First-principles data

| Crystal | Space group | Method | Remark | Electron effective mass [m_e] |
|---|---|---|---|---|
| B₂F₂O₃Pb | P31m | BEEF-vdW | - | 1.05 |
| RbAg2H2F | I4/mmm | DFT (PBEsol) | doubtful | 0.51 |
| AgCuN₂O₂Si₂ | Pm | DFT (PBEsol) | - | 0.36 |
| Al₂SeSi | I-42d | AM05 | - | 0.36 |